Relaxed structures from a DFT study of S on O's site in HfZrO4 (Pc); polar orthorhombic phase, Hf and Zr in alternate (001) planes, at a 3-fold site of O

They can include metastable forms, forms that only their symmetry keeps from distorting, and reference structures, such as a clean host or a free molecule. Many lattices were held, and may come from another functional. Learned potentials proposed many of the starting structures, and made any amorphous part.

A supercell with the defect (16 Hf, 63 O, 1 S and 16 Zr atoms, charge +2), relaxed in r2SCAN:
96
Lattice="10.5309 0 -0.0159 -0.0154 5.0511 10.1562 5.2654 -10.1022 -0.008" pbc="T T T"
Hf 5.428 -8.928 0.008
Hf 8.068 -6.203 0.006
Hf 10.695 -3.886 0.025
O 4.054 -4.845 1.225
O 6.696 -0.134 1.198
O 4.022 0.269 1.199
O 11.958 -5.264 1.251
O 6.67 -5.217 1.251
O 9.321 -4.851 1.276
O 1.418 -0.195 1.292
O 9.312 0.193 1.256
O 5.998 -2.838 1.741
O 3.378 -2.142 1.726
O 5.948 -7.952 1.841
O 11.211 -7.923 1.793
O 8.587 -7.176 1.85
O 13.86 -7.214 1.76
O 8.587 -2.165 1.821
O 11.276 -2.889 1.865
Zr 5.141 -1.079 2.319
Zr 13.09 -3.896 2.401
Zr 5.094 -6.244 2.494
Zr 10.401 -6.208 2.544
Zr 7.734 -3.868 2.528
Zr 10.366 -1.181 2.516
Zr 2.465 1.21 2.524
Zr 7.753 1.201 2.511
O 6.589 -5.41 3.8
O 11.795 -5.038 3.816
O 3.902 -4.94 3.782
O 9.114 -4.865 3.828
O 6.473 -0.238 3.766
O 9.096 0.177 3.815
O 3.879 0.255 3.776
O 1.177 -0.192 3.869
O 12.438 -7.885 4.305
O 15.08 -7.232 4.348
O 2.686 -2.658 4.282
O 9.857 -2.221 4.349
O 9.871 -7.206 4.378
O 7.079 -2.912 4.388
S 4.352 -2.36 4.384
O 1.955 2.076 4.472
Hf 5.472 1.16 5.035
Hf 8.132 -6.319 5.076
Hf 13.328 -6.217 5.068
Hf 10.584 -3.948 5.135
Hf 8.065 -1.204 5.052
Hf 10.631 1.208 5.096
Hf 5.613 -4.246 5.175
Hf 2.694 -0.78 5.225
O 11.947 -5.218 6.317
O 9.313 -4.895 6.35
O 14.582 -4.895 6.339
O 6.652 -0.232 6.29
O 9.269 0.166 6.33
O 4.032 0.3 6.346
O 6.756 -5.356 6.418
O 11.852 -0.08 6.444
O 11.252 -2.819 6.768
O 5.967 2.154 6.848
O 5.942 -2.966 6.934
O 8.591 -2.196 6.855
O 11.174 2.189 6.926
O 3.336 2.893 6.94
O 8.573 2.869 6.872
O 3.242 -2.04 6.977
Zr 10.404 -6.265 7.627
Zr 13.005 -3.828 7.589
Zr 5.088 -1.219 7.596
Zr 10.342 -1.166 7.627
Zr 7.714 1.161 7.588
Zr 15.601 -6.266 7.68
Zr 7.736 -3.846 7.672
Zr 2.45 1.27 7.722
O 6.47 -5.228 8.926
O 11.753 -5.204 8.859
O 9.135 -4.85 8.872
O 14.358 -4.849 8.891
O 6.486 -0.201 8.871
O 11.73 -0.172 8.926
O 3.86 0.2 8.887
O 9.108 0.211 8.901
O 12.405 -2.829 9.385
O 4.541 -2.186 9.442
O 9.769 -2.171 9.409
O 7.153 2.214 9.382
O 4.531 2.877 9.433
O 7.176 -2.863 9.489
O 1.881 2.209 9.501
O 9.793 2.871 9.49
Hf 10.698 -3.83 10.097
Hf 13.327 -1.169 10.093
Hf 5.447 1.184 10.114
Hf 2.787 3.925 10.139
Hf 8.052 3.883 10.135

A supercell with the defect (16 Hf, 63 O, 1 S and 16 Zr atoms, charge +2), relaxed in HSE06:
96
Lattice="10.5309 0 -0.0159 -0.0154 5.0511 10.1562 5.2654 -10.1022 -0.008" pbc="T T T"
Hf 5.424 -8.921 0.02
Hf 8.065 -6.207 0.017
Hf 10.692 -3.881 0.037
Hf 8.065 -1.175 -0.011
Hf 2.798 -1.13 -0.003
O 4.061 -4.854 1.235
O 6.703 -0.124 1.205
O 4.034 0.26 1.205
O 11.967 -5.254 1.255
O 6.68 -5.203 1.261
O 9.33 -4.86 1.284
O 1.427 -0.182 1.305
O 9.321 0.182 1.264
O 13.873 -7.23 1.747
O 6.014 -2.817 1.725
O 3.396 -2.157 1.714
O 5.96 -7.933 1.828
O 11.224 -7.905 1.777
O 8.599 -7.19 1.836
O 8.603 -2.181 1.809
O 11.29 -2.873 1.854
Zr 5.146 -1.073 2.321
Zr 13.089 -3.898 2.403
Zr 5.09 -6.245 2.51
Zr 7.73 -3.862 2.539
Zr 10.364 -1.182 2.529
Zr 2.462 1.215 2.536
Zr 7.751 1.206 2.521
Zr 10.398 -6.208 2.552
O 6.571 -5.393 3.812
O 3.881 -4.953 3.784
O 11.776 -5.022 3.813
O 9.1 -4.875 3.833
O 6.459 -0.219 3.766
O 3.863 0.246 3.782
O 9.083 0.164 3.817
O 1.169 -0.188 3.884
O 12.426 -7.87 4.288
O 15.068 -7.25 4.329
O 2.706 -2.645 4.258
O 9.851 -2.233 4.334
O 9.858 -7.215 4.361
O 7.074 -2.898 4.371
S 4.353 -2.364 4.365
O 1.941 2.094 4.448
Hf 5.468 1.166 5.042
Hf 8.129 -6.323 5.083
Hf 13.33 -6.224 5.078
Hf 10.576 -3.949 5.146
Hf 8.065 -1.208 5.063
Hf 10.633 1.213 5.108
Hf 5.62 -4.232 5.197
Hf 2.698 -0.791 5.238
O 11.96 -5.206 6.32
O 14.598 -4.91 6.346
O 6.664 -0.22 6.296
O 9.282 0.155 6.338
O 4.043 0.281 6.35
O 6.772 -5.336 6.428
O 9.327 -4.911 6.359
O 11.869 -0.068 6.455
O 11.265 -2.802 6.751
O 8.607 -2.214 6.842
O 5.98 2.168 6.835
O 5.959 -2.948 6.924
O 0.658 2.209 6.927
O 8.587 2.85 6.859
O 3.347 2.871 6.922
O 3.26 -2.061 6.96
Zr 10.4 -6.273 7.637
Zr 12.999 -3.828 7.596
Zr 5.084 -1.219 7.606
Zr 10.343 -1.167 7.633
Zr 7.712 1.162 7.596
Zr 7.736 -3.841 7.689
Zr 2.448 1.274 7.735
Zr 10.333 3.832 7.7
O 6.453 -5.216 8.933
O 11.734 -5.193 8.86
O 9.117 -4.865 8.878
O 14.34 -4.863 8.893
O 6.47 -0.187 8.875
O 11.714 -0.159 8.932
O 3.842 0.186 8.89
O 9.093 0.197 8.904
O 12.392 -2.816 9.364
O 4.528 -2.198 9.425
O 9.757 -2.185 9.39
O 7.14 2.226 9.365
O 4.515 2.86 9.412
O 7.165 -2.85 9.476
O 1.866 2.224 9.485
O 9.779 2.858 9.474
Hf 10.696 -3.823 10.103
Hf 13.323 -1.176 10.101
Hf 5.444 1.19 10.124

A supercell with the defect (16 Hf, 63 O, 1 S and 16 Zr atoms, charge +2), relaxed in PBEsol:
96
Lattice="10.5309 0 -0.0159 -0.0154 5.0511 10.1562 5.2654 -10.1022 -0.008" pbc="T T T"
Hf 5.427 -8.927 0.009
Hf 8.067 -6.203 0.006
Hf 10.696 -3.886 0.027
O 4.054 -4.846 1.232
O 6.697 -0.131 1.203
O 4.02 0.271 1.203
O 11.958 -5.263 1.259
O 6.669 -5.214 1.258
O 9.319 -4.852 1.284
O 1.418 -0.194 1.299
O 9.312 0.192 1.265
O 6.004 -2.832 1.736
O 3.387 -2.145 1.726
O 5.953 -7.946 1.837
O 11.215 -7.92 1.791
O 8.592 -7.181 1.847
O 13.865 -7.218 1.757
O 8.593 -2.17 1.818
O 11.282 -2.884 1.863
Zr 5.142 -1.076 2.315
Zr 13.091 -3.894 2.405
Zr 5.091 -6.242 2.493
Zr 10.398 -6.207 2.542
Zr 7.73 -3.869 2.527
Zr 10.365 -1.18 2.516
Zr 2.463 1.207 2.524
Zr 7.751 1.201 2.511
O 6.591 -5.417 3.8
O 11.796 -5.036 3.82
O 3.904 -4.933 3.788
O 9.111 -4.864 3.831
O 6.471 -0.241 3.768
O 9.092 0.177 3.819
O 3.88 0.252 3.777
O 1.171 -0.192 3.871
O 12.439 -7.888 4.301
O 15.081 -7.228 4.341
O 2.694 -2.649 4.269
O 9.852 -2.221 4.345
O 9.872 -7.206 4.371
O 7.07 -2.914 4.381
S 4.367 -2.355 4.379
O 1.957 2.069 4.469
Hf 5.472 1.157 5.033
Hf 8.133 -6.322 5.073
Hf 13.328 -6.218 5.068
Hf 10.581 -3.949 5.138
Hf 8.065 -1.206 5.051
Hf 10.63 1.207 5.095
Hf 5.612 -4.253 5.173
Hf 2.695 -0.781 5.226
O 11.945 -5.217 6.325
O 14.58 -4.895 6.348
O 6.652 -0.23 6.296
O 9.268 0.164 6.337
O 6.758 -5.357 6.428
O 9.311 -4.899 6.356
O 4.034 0.298 6.354
O 11.849 -0.081 6.453
O 11.25 -2.818 6.771
O 5.97 2.158 6.844
O 5.945 -2.96 6.926
O 8.594 -2.2 6.852
O 0.647 2.194 6.936
O 3.34 2.887 6.937
O 8.576 2.864 6.867
O 3.245 -2.048 6.968
Zr 10.401 -6.263 7.625
Zr 13.001 -3.831 7.59
Zr 5.082 -1.219 7.593
Zr 10.336 -1.166 7.627
Zr 7.71 1.159 7.586
Zr 15.597 -6.266 7.68
Zr 7.729 -3.846 7.671
Zr 2.444 1.27 7.72
O 6.465 -5.228 8.929
O 11.75 -5.206 8.862
O 9.132 -4.849 8.874
O 14.354 -4.849 8.896
O 6.482 -0.201 8.873
O 11.726 -0.172 8.93
O 3.856 0.201 8.889
O 9.104 0.211 8.905
O 12.405 -2.83 9.379
O 4.538 -2.186 9.432
O 9.767 -2.168 9.405
O 7.152 2.211 9.375
O 4.531 2.881 9.428
O 7.174 -2.864 9.481
O 1.881 2.208 9.496
O 9.793 2.872 9.483
Hf 10.698 -3.829 10.094
Hf 13.326 -1.167 10.092
Hf 5.446 1.186 10.111
Hf 2.788 3.926 10.138
Hf 8.053 3.88 10.135

A supercell with the defect (16 Hf, 63 O, 1 S and 16 Zr atoms, charge +2), relaxed in RPBE:
96
Lattice="10.5309 0 -0.0159 -0.0154 5.0511 10.1562 5.2654 -10.1022 -0.008" pbc="T T T"
Hf 5.431 -8.932 -0.003
Hf 8.068 -6.204 -0.005
Hf 10.697 -3.888 0.014
O 11.946 -5.276 1.249
O 6.656 -5.231 1.243
O 4.042 -4.837 1.217
O 6.684 -0.148 1.196
O 4.008 0.279 1.196
O 9.307 -4.839 1.271
O 1.407 -0.208 1.283
O 9.299 0.204 1.252
O 3.363 -2.132 1.747
O 11.199 -7.936 1.818
O 13.849 -7.205 1.782
O 5.981 -2.858 1.766
O 8.573 -2.154 1.842
O 5.937 -7.967 1.862
O 8.577 -7.166 1.872
O 11.263 -2.902 1.885
Zr 5.132 -1.087 2.316
Zr 13.086 -3.892 2.396
Zr 5.093 -6.241 2.477
Zr 10.399 -6.202 2.534
Zr 7.728 -3.874 2.514
Zr 10.363 -1.179 2.502
Zr 2.463 1.205 2.511
Zr 7.748 1.197 2.499
O 6.607 -5.434 3.78
O 11.811 -5.053 3.81
O 3.919 -4.919 3.769
O 9.125 -4.847 3.817
O 6.478 -0.266 3.762
O 1.179 -0.196 3.845
O 9.102 0.192 3.805
O 3.895 0.261 3.76
O 12.464 -7.913 4.323
O 2.673 -2.676 4.308
O 9.9 -7.183 4.394
O 15.107 -7.198 4.37
O 7.086 -2.932 4.396
S 4.356 -2.349 4.405
O 9.877 -2.196 4.366
O 1.982 2.043 4.5
Hf 8.065 -1.206 5.04
Hf 5.475 1.155 5.026
Hf 8.139 -6.322 5.067
Hf 13.326 -6.214 5.057
Hf 5.608 -4.261 5.149
Hf 10.592 -3.942 5.124
Hf 10.625 1.207 5.085
Hf 2.687 -0.768 5.208
O 11.935 -5.226 6.315
O 9.298 -4.879 6.341
O 14.563 -4.876 6.333
O 6.638 -0.245 6.287
O 9.252 0.177 6.325
O 4.02 0.318 6.344
O 6.74 -5.378 6.411
O 11.83 -0.097 6.437
O 11.239 -2.833 6.796
O 5.928 -2.976 6.944
O 8.577 -2.184 6.874
O 5.957 2.144 6.868
O 8.558 2.884 6.891
O 3.229 -2.026 6.998
O 11.159 2.173 6.951
O 3.326 2.908 6.967
Zr 10.405 -6.257 7.615
Zr 13.006 -3.827 7.581
Zr 5.086 -1.218 7.583
Zr 10.334 -1.165 7.62
Zr 7.712 1.157 7.578
Zr 15.594 -6.26 7.665
Zr 7.728 -3.854 7.654
Zr 2.444 1.264 7.709
O 11.769 -5.221 8.85
O 6.48 -5.244 8.911
O 9.149 -4.831 8.858
O 14.371 -4.833 8.882
O 6.498 -0.219 8.858
O 11.741 -0.188 8.914
O 3.874 0.217 8.874
O 9.119 0.226 8.891
O 12.43 -2.854 9.407
O 9.793 -2.148 9.43
O 7.179 2.187 9.402
O 7.197 -2.887 9.499
O 4.564 -2.163 9.457
O 1.909 2.182 9.519
O 4.561 2.908 9.455
O 9.817 2.895 9.505
Hf 10.7 -3.835 10.09
Hf 13.33 -1.165 10.082
Hf 5.448 1.182 10.101
Hf 2.792 3.926 10.124
Hf 8.054 3.884 10.126
